Computed values

Within r2SCAN-D4//ωB97X-D3(BJ), the gas-phase dissociation GaH2(hmds) → GaH(hmds) + H (hmds: bis(trimethylsilyl)amido) (remark: not checked against measurements) is found to have a bond dissociation energy D_0 of 3.25 eV.
Within ωB97M-V//ωB97X-D3(BJ), the gas-phase dissociation Se(OiPr)2 → Se(OiPr) + OiPr (remark: not checked against measurements) is found to have a bond dissociation energy D_0 of 2.44 eV.
Within PBE0-D3(BJ)//ωB97X-D3(BJ), the gas-phase dissociation Mn(OH)(acac) → Mn(acac) + OH (acac: acetylacetonato) (remark: not checked against measurements) is found to have a bond dissociation energy D_0 of 4.23 eV.
Within CCSD(T)//ωB97X-D3(BJ), the gas-phase dissociation GeH3(NEt2) → GeH2(NEt2) + H (remark: not checked against measurements) is found to have a bond dissociation energy D_0 of 3.38 eV.
Within CCSD(T)//ωB97X-D3(BJ), vapor-phase TiF4(CO) splitting into neutral TiF4 and CO fragments (remark: not checked against measurements) is found to have a bond dissociation energy D_0 of 0.15 eV.
the gas-phase dissociation MoO2(NH2)(iPr-amd) → MoO(NH2)(iPr-amd) + O (iPr-amd: N,N'-diisopropylacetamidinato) was studied in PBE0-D3(BJ)//ωB97X-D3(BJ) (remark: not checked against measurements), where its bond dissociation energy D_0 equals 5.66 eV.
the gas-phase dissociation PMe2(OiPr) → PMe(OiPr) + CH3 was studied in CCSD(T)//ωB97X-D3(BJ) (remark: not checked against measurements), where its bond dissociation energy D_0 equals 3.02 eV.
Within CCSD(T)//ωB97X-D3(BJ), the gas-phase dissociation SnCl3(NMe2) → SnCl3 + NMe2 (remark: not checked against measurements) is found to have a bond dissociation energy D_0 of 2.65 eV.
the gas-phase dissociation CoCp(PF3) → Co(PF3) + Cp was studied in PBE0-D3(BJ)//ωB97X-D3(BJ) (remark: not checked against measurements), where its bond dissociation energy D_0 equals 4.05 eV.
the gas-phase dissociation SnCl2(NMe2) → SnCl(NMe2) + Cl was studied in CCSD(T)//ωB97X-D3(BJ) (remark: not checked against measurements), where its bond dissociation energy D_0 equals 2.07 eV.
the gas-phase dissociation Co(CO)2(NO)(PMe3) → Co(CO)(NO)(PMe3) + CO was studied in r2SCAN-D4//ωB97X-D3(BJ) (remark: not checked against measurements), where its bond dissociation energy D_0 equals 2.16 eV.
Within r2SCAN-D4//ωB97X-D3(BJ), the gas-phase dissociation SeCl(OtBu) → Se(OtBu) + Cl (remark: not checked against measurements) is found to have a bond dissociation energy D_0 of 2.68 eV.
Within ωB97M-V//ωB97X-D3(BJ), the gas-phase dissociation YCl2(OtBu) → YCl2 + OtBu (remark: not checked against measurements) is found to have a bond dissociation energy D_0 of 5.19 eV.
vapor-phase TeH(NiPr2) splitting into neutral TeH and NiPr2 fragments was studied in ωB97M-V//ωB97X-D3(BJ) (remark: not checked against measurements), where its bond dissociation energy D_0 equals 1.58 eV.
gas-phase decomplexation of pyridine from AlF3(py) (py: pyridine) was studied in CCSD(T)//ωB97X-D3(BJ) (remark: not checked against measurements), where its bond dissociation energy D_0 equals 1.84 eV.
Within CCSD(T)//ωB97X-D3(BJ), the gas-phase dissociation InMe3(NCMe) → InMe3 + MeCN (NCMe: acetonitrile) (remark: not checked against measurements) is found to have a bond dissociation energy D_0 of 0.48 eV.
the gas-phase dissociation MnCp(CO)2(OH2) → MnCp(CO)(OH2) + CO was studied in PBE0-D3(BJ)//ωB97X-D3(BJ) (remark: not checked against measurements; a ground state's spin is unsure), where its bond dissociation energy D_0 equals 1.26 eV.
the gas-phase dissociation RuH(hfac)(CO)2 → Ru(hfac)(CO)2 + H (hfac: hexafluoroacetylacetonato) was studied in r2SCAN-D4//ωB97X-D3(BJ) (remark: not checked against measurements), where its bond dissociation energy D_0 equals 2.86 eV.
Within B2GP-PLYP-D3(BJ)//ωB97X-D3(BJ), the gas-phase dissociation Co(C2Me2)(CO)2(NO) → Co(C2Me2)(CO)(NO) + CO (C2Me2: 2-butyne) (remark: not checked against measurements) is found to have a bond dissociation energy D_0 of 0.97 eV.
the gas-phase dissociation Hf(NiPr2)(OMe)3 → Hf(NiPr2)(OMe)2 + OCH3 was studied in r2SCAN-D4//ωB97X-D3(BJ) (remark: not checked against measurements), where its bond dissociation energy D_0 equals 4.90 eV.
Within CCSD(T)//ωB97X-D3(BJ), the gas-phase dissociation SnCl2(NEtMe) → SnCl(NEtMe) + Cl (remark: not checked against measurements) is found to have a bond dissociation energy D_0 of 2.10 eV.
the gas-phase dissociation SeCl(OSiMe3) → Se(OSiMe3) + Cl was studied in CCSD(T)//ωB97X-D3(BJ) (remark: not checked against measurements), where its bond dissociation energy D_0 equals 2.62 eV.
the gas-phase dissociation MnCp(CO)(CNMe) → MnCp(CO) + CNMe (CNMe: methyl isocyanide) was studied in r2SCAN-D4//ωB97X-D3(BJ) (remark: not checked against measurements; a ground state's spin is unsure), where its bond dissociation energy D_0 equals 1.66 eV.
the gas-phase dissociation Pt(CO)3(PMe3) → Pt(CO)2(PMe3) + CO was studied in B2GP-PLYP-D3(BJ)//ωB97X-D3(BJ) (remark: not checked against measurements), where its bond dissociation energy D_0 equals 0.88 eV.
the gas-phase dissociation Ti(NHMe)(NMe2)3 → Ti(NHMe)(NMe2)2 + NMe2 was studied in r2SCAN-D4//ωB97X-D3(BJ) (remark: not checked against measurements), where its bond dissociation energy D_0 equals 3.30 eV.
Within CCSD(T)//ωB97X-D3(BJ), the gas-phase dissociation SiF3(OAc) → SiF3 + OAc (remark: not checked against measurements) is found to have a bond dissociation energy D_0 of 5.49 eV.
the gas-phase dissociation Hf(OMe)4(SMe2) → Hf(OMe)4 + Me2S was studied in r2SCAN-D4//ωB97X-D3(BJ) (remark: not checked against measurements), where its bond dissociation energy D_0 equals 0.43 eV.
Within CCSD(T)//ωB97X-D3(BJ), the gas-phase dissociation BMe3(OMe2) → BMe2(OMe2) + CH3 (remark: not checked against measurements) is found to have a bond dissociation energy D_0 of 4.21 eV.
the gas-phase dissociation La(NH2)(NEtMe)2 → La(NH2)(NEtMe) + NEtMe was studied in PBE0-D3(BJ)//ωB97X-D3(BJ) (remark: not checked against measurements), where its bond dissociation energy D_0 equals 3.29 eV.
Within r2SCAN-D4//ωB97X-D3(BJ), the gas-phase dissociation MgCpCl → MgCp + Cl (remark: not checked against measurements) is found to have a bond dissociation energy D_0 of 4.84 eV.
Within PBE0-D3(BJ)//ωB97X-D3(BJ), the gas-phase dissociation Cu(nacnac)(OH2) → Cu(nacnac) + H2O (nacnac: N,N'-dimethyl-2,4-pentanediiminato) (remark: not checked against measurements) is found to have a bond dissociation energy D_0 of 0.30 eV.
the gas-phase dissociation Sc(allyl)3 → Sc(allyl)2 + allyl was studied in r2SCAN-D4//ωB97X-D3(BJ) (remark: not checked against measurements), where its bond dissociation energy D_0 equals 2.80 eV.